According to PBEsol+DMFT, zinc at the manganese position in monoclinic Mn₂Na₃SbO₆ (space group C2/m) (substitution level 1/6) has a largest lasting moment of a d shell in the paramagnet of 4.855 μB and a largest instantaneous moment of a d shell of 4.869 μB.

According to PBEsol+DMFT, tetragonal CuC₄N₆ (space group P4₂/mnm) has a largest lasting moment of a d shell in the paramagnet of 0.744 μB and a largest instantaneous moment of a d shell of 0.895 μB.

According to PBEsol+DMFT, cubic AuRhMg₂ (space group Fm3̄m) has a largest lasting moment of a d shell in the paramagnet of 0.080 μB, a largest instantaneous moment of a d shell of 0.951 μB and a mass enhancement of the quasiparticles of 1.081.

At the PBEsol+DMFT level, hexagonal Au₂Nb (space group P6/mmm) shows a largest lasting moment of a d shell in the paramagnet of 0.119 μB and a largest instantaneous moment of a d shell of 1.775 μB.

According to PBEsol+DMFT, orthorhombic TiBr₂I (space group Cmcm) has a largest lasting moment of a d shell in the paramagnet of 0.597 μB, a largest instantaneous moment of a d shell of 1.480 μB and a mass enhancement of the quasiparticles of 1.624.

At the PBEsol+DMFT level, NbCrN (space group P4/nmm) shows a largest lasting moment of a d shell in the paramagnet of 0.144 μB and a largest instantaneous moment of a d shell of 1.912 μB.

At the PBEsol+DMFT level, cobalt at the silver position in trigonal CdAgLaP₂ (space group P3m1) (substitution level 1/9) shows a largest lasting moment of a d shell in the paramagnet of 1.876 μB and a largest instantaneous moment of a d shell of 2.015 μB.

According to PBEsol+DMFT, a neutral native manganese interstitial in cubic MnCs₂Cl₆ (space group Fm3̄m) (supercell of 36 atoms) has a largest lasting moment of a d shell in the paramagnet of 4.390 μB and a largest instantaneous moment of a d shell of 4.469 μB.

At the PBEsol+DMFT level, a neutral native hafnium interstitial in tetragonal FeHfGe (space group P4/nmm) (supercell of 24 atoms) shows a largest lasting moment of a d shell in the paramagnet of 0.258 μB and a largest instantaneous moment of a d shell of 1.721 μB.

According to PBEsol+DMFT, the (100) surface of WFePt2 (space group I4/mmm) (5.7 Å film) has a largest lasting moment of a d shell in the paramagnet of 2.648 μB and a largest instantaneous moment of a d shell of 2.812 μB.

According to PBEsol+DMFT, orthorhombic WTiSi (001) (space group Pnma) (8.0 Å thick) has a largest lasting moment of a d shell in the paramagnet of 0.134 μB, a largest instantaneous moment of a d shell of 1.613 μB and a mass enhancement of the quasiparticles of 1.091.

According to PBEsol+DMFT, monoclinic NbTaCoSe₆ (space group Cm) has a largest lasting moment of a d shell in the paramagnet of 0.897 μB, a largest instantaneous moment of a d shell of 1.684 μB and a mass enhancement of the quasiparticles of 2.681.